Calculated properties

| Crystal | Space group | System | Method | High-frequency dielectric constant with the band gap corrected to the HSE06 value | Static relative permittivity ε$_r$ with the bandgap opened to match HSE06 |
|---|---|---|---|---|---|
| AlInAg$_2$O$_4$ | P$\bar{3}$m1 | - | PBEsol, with the gap widened to HSE06's | 5.0 | 9.4 |
| Zn2SnSiP4 | I-4 | - | PBEsol, with the gap widened to HSE06's | 9.8 | 11.9 |
| Cd$_3$Te$_2$S | Imm2 | carriers: holes | PBEsol, with the gap widened to HSE06's | 6.8 | 10.6 |
| MgP$_4$ (magnesium tetraphosphide) | P2$_1$/c | - | PBEsol, with the gap widened to HSE06's | 9.2 | 12.6 |